Simulation summary

(010)-oriented cesium bromodiiodide surface (Pnma, no. 62), 13.1 Å thick film by r2SCAN+D4 → electron affinity (EA) 3.77 eV
Au12Ag3Al (P4/mmm, no. 123), Hg_Au center (site 2 of 5), site fraction 1/24 by SevenNet-l3i5 (machine-learned potential) → ΔE_sub 0.65 eV
CoNi5In2 (I4/mmm, no. 139) by r²SCAN (remark: doubtful: it includes the strain energy of another functional's geometry) → enthalpy of formation 0.01 eV atom⁻¹
CaB2C2 (I4/mcm) by HSE06 → elastic stiffness c33 147.0 GPa, elastic stiffness c44 57.70 GPa, ν (Hill average) 0.209, longitudinal sound velocity vl (polycrystalline) 10.15 km/s, transverse wave speed cT in a polycrystalline solid 6.153 km/s, ΘD (elastic) 921.6 K
TaRh2Ni (I4/mmm), neutral Ni vacancy, 32-atom cell by r²SCAN → DOS within ~0.4 eV of EF 0.946 states/eV per atom
(110)-oriented MgSc2Ir surface (Fm-3m, no. 225), 7.0 Å thick film by GGA-PBEsol → work function Φ 3.98 eV
BaSr2O (Fd-3m, no. 227), K_Sr center, site fraction 1/16 by GGA-PBEsol (remark: doubtful) → ΔE_sub 1.19 eV
YScIn2N4 (P4mm, no. 99), Sn_In center (site 1 of 2), site fraction 1/8 by HSE06 → calculated largest spacing between adjacent energy levels near the Fermi level 1.510 eV, calculated occupied-unoccupied gap 0.000 eV